We ran HSE on hexagonal SrAg₃Al₂ (space group P6/mmm, #191) (uniaxial [0001] strain of -1.5%) and found that its calculated band gap is 0.00 eV.
We ran SevenNet-0 (machine-learned potential) on rhombohedral CsNa₂Bi (space group R3m, #160) and found that its bulk modulus is 10 GPa.
When monoclinic Ag₂AsPO₆ (space group C2/m, #12) is calculated with PET-MAD-S 1.6 (machine-learned potential), the volume is 12.1 Å³/atom.
When orthorhombic RuCo₅Cu₂ (space group Immm, #71) (strained +4.5% in shear between [001] and [100]) is calculated with OFR2, the magnetic moment is 1.20 μB/atom.
We ran GGA-PBEsol on tetragonal Cs₂ScI₅ (space group P4/mmm, #123) (uniaxial [001] strain of -1.5%) and found that its energy relative to the unstrained cell is 1.192 meV/atom and its uniaxial stress, positive in tension is -0.525 GPa.
We ran r²SCAN on Mg2GeO4 (space group I-42d) and found that its elastic constant C33 is 147.3 GPa, its elastic constant C44 is 67.18 GPa and its Poisson's ratio (Hill average) is 0.319.
We ran GGA-PBEsol on orthorhombic In₃GaAs₂Sb₂ (space group Pmm2, #25) and found that its lowest optical phonon at the zone centre (negative if imaginary) is 30.13 cm⁻¹.
When orthorhombic Fe₂AlGe (space group Pmmm, #47) (P4/mmm site ordering, fraction of unlike pairs = 33%) is calculated with GGA-PBEsol, the density of states within about 0.4 eV of the Fermi level is 0.920 states/eV per atom, the spin polarisation near the Fermi level is -3.61 %, the largest spin moment on one atom is 0.034 μB and the energy relative to the P4/mmm order with 67% unlike pairs is 5.179 meV/atom.
We ran r²SCAN on cubic YAu₂Sn (space group Fm3̄m, #225) (remark: doubtful: it includes the strain energy of another functional's geometry) and found that its formation energy is -0.71 eV/atom.
We ran MACE-MPA-0 (machine-learned potential) on HgNiC4N4S4 (space group I-4) and found that its lowest optical phonon at the zone centre (negative if imaginary) is 28.75 cm⁻¹.
When monoclinic Li₄SiGeS₆ (space group Cm, #8) (+3% biaxial (001) strain at constant perpendicular cell length) is calculated with RS-DDH, the calculated smallest direct gap is 2.939 eV.
When trigonal Sr₂MgSe₃ (space group P3̄m1, #164) is calculated with HSE, the formation energy is -1.92 eV/atom.
When orthorhombic Sc₂YAlN₄ (space group Cmm2, #35) is calculated with BLYP (remark: doubtful: it includes the strain energy of another functional's geometry), the formation energy is -1.80 eV/atom.
We ran GW (G0W0 from HSE06) on monoclinic Cs₂Hg₂Br₂I₃Cl (space group Pm, #6) and found that its calculated band gap is 4.31 eV.
When hexagonal Pt₂Zn (space group P6₃/mmc, #194) is calculated with GGA-PBEsol (remark: without LO-TO splitting), the highest zone-center phonon is 220 cm-1.
When hexagonal Sc₃TiP₂ (space group P6₃/mmc, #194) (at 6 GPa) is calculated with r²SCAN, the density of states within about 0.4 eV of the Fermi level is 0.697 states/eV per atom.